Calculated properties

a 4-atom Mg cluster on hydroxylated monoclinic HfO2(-111), with 2.3 terminal OH and 2.3 bridging OH per nm², lowest form found, unreacted with the surface by rev-vdW-DF2 (remark: the same calculation in r2SCAN+rVV10 missed its lab check) => average adatom–adatom binding energy per atom of the cluster, isolated-adatom reference (positive = attractive) 0.29 eV, detachment energy of one atom to an isolated adatom 0.55 eV, formation energy per atom relative to the bulk metal 0.51 eV, E_b = (E_slab + n E_atom − E_cluster/slab)/n 0.86 eV, dissociation energy into adsorbed 2-atom and 2-atom clusters 0.49 eV
gas-phase electron-attachment dissociation of SnF[N(SiMe3)2] into SnF⁻ + •N(SiMe3)2, hmds: bis(trimethylsilyl)amido by r2SCAN-D4//ωB97X-D3(BJ) (remark: not checked against measurements) => thermochemical threshold E_th(0 K) 2.18 eV
alpha-Al2O3, N incorporated on the O sublattice next to Zn incorporated on the Al sublattice (N_O–Zn_Al), charge -1, spin 1/2, about C1 symmetry, nucleus: Al with 5 O at 1.89 to 1.95 Å and 1 N at 1.94 Å, 1.94 Å from the atom with the most spin by PBEsol on HSE06 geometries => ²⁷Al quadrupolar coupling constant -5.70 MHz, N↑ − N↓ in the atom's Voronoi cell -0.001 electrons
non-crystalline In-Zn oxide of metal composition In:Zn = 1:2, O atom (bonded to 2 In and 2 Zn; 3.83 Å from the defect) at interstitial H (charge -1; as a hydroxyl; nearest metals Zn at 2.7 Å, In at 2.7 Å, Zn at 2.8 Å, Zn at 3.1 Å and Zn at 3.1 Å) by HSE06 on r2SCAN geometries (remark: such values missed their lab check; a learned potential made the glass; it may ionize in a larger cell; metals trap two of the electrons, and in HSE06 such forms are almost never as stable as charge +1; includes a lasting rearrangement of the glass) => ¹⁷O QCC (C_Q) 2.97 MHz
non-crystalline Ga-Zn oxide of metal composition Ga:Zn = 1:2, Zn atom (bonded to 4 O; 3.17 Å from the defect) at an O vacancy holding two H (charge 0; as two H on metals; the missing O was bonded to 1 Ga and 3 Zn; nearest metals Ga at 1.8 Å, Zn at 2.1 Å, Zn at 2.2 Å, Zn at 3.1 Å and Zn at 3.2 Å) by LAK on r2SCAN geometries (remark: such values missed their lab check; a learned potential made the glass; includes a lasting rearrangement of the glass) => electric quadrupole interaction constant C_Q(⁶⁷Zn) -20.6 MHz
4H-SiC in P63mc, Si on C's site next to interstitial O, 4H polytype, charge +1, spin 1/2, on the quasi-cubic site of C, about C1 symmetry, nucleus: O with 3 Si at 1.63 to 1.96 Å, part of the defect, 1.63 Å from the atom with the most spin by HSE06 (remark: this charge is never the stable one) => p-orbital spin population in the atom's PAW sphere 0.056 electrons
W-for-Hf substitution at the (100)-plane 180° ferroelectric domain wall in o-phase (Pca2_1) HfO2, with the tetragonal pattern kept and the polar layers in register, charge +2, defect at (0, 0, 0) of the non-polar parent's cell, one defect per 51 Å² of wall, wall moving with oxygen staying in its cation tetrahedron by HSE06 on r2SCAN+rVV10 geometries (remark: not checked against measurements; depends on the cell's width) => activation energy for motion of an equal area of pristine domain wall 0.337 eV
loss of one O atom from adsorbed WO(C6H6) to the W(110) surface, leaving W(C6H6)* and O* by RPBE//rev-vdW-DF2 (remark: an adsorbate's ring lies on the surface, and has nearly left its metal; the barrier may be far too high, as the path may not begin at the reactant's lowest pose) => activation energy (E_a) relative to the adsorbed reactant state 1.22 eV
otherwise H-terminated Si(001)-2×1, band of the symmetric Ge-H stretch of GeH3 bonded to Ge (one mode per cell) at the reacting site after the step Ge2H6(g) → Ge2H5* + H* (at the two atoms of one dimer (bare Si and bare Ge)), 2.4 nm² cell by PBEsol (remark: the product may have lower forms) => average bond length for the stretching mode 1.538 Å
6-layer stack of BN in Ab Bc Ab Bc Ca Ab stacking, sites lettered from the bottom, anions in capitals by LDA (remark: not checked against measurements) => difference in mean electrostatic potential at the atomic sites (layer 2 minus layer 1, counted from the bottom) 157.3 mV, difference in mean electrostatic potential at the atomic sites (layer 3 minus layer 2, counted from the bottom) -136.7 mV, difference in mean electrostatic potential at the atomic sites (layer 4 minus layer 3, counted from the bottom) 142.6 mV, difference in mean electrostatic potential at the atomic sites (layer 5 minus layer 4, counted from the bottom) 147.8 mV, difference in mean electrostatic potential at the atomic sites (layer 6 minus layer 5, counted from the bottom) 131.3 mV
elementary step TaF5* → TaF4* + F* on the Al termination of Al3Ta(110) at 17.2 nm⁻² H precoverage, 1.4 nm² cell by harmonic transition-state theory on RPBE//rev-vdW-DF2 (remark: the surface itself rearranges; the search may have missed a lower arrangement of the layer; may include a further rebuilding of the surface; may be too fast, as any rise to the separated fragments isn't counted) => log10(k_f/s⁻¹) at 200 °C 5.0, log10(k_f/s⁻¹) at 300 °C 6.2, log10(k_f/s⁻¹) at 400 °C 7.1
gaseous AlBr3(NCMe), name: (acetonitrile)tribromoaluminium by binary-encounter-Bethe (BEB) theory on G0W0 levels//ωB97X-D3(BJ) (remark: not checked against measurements) => electron energy at the ionization cross section maximum 62 eV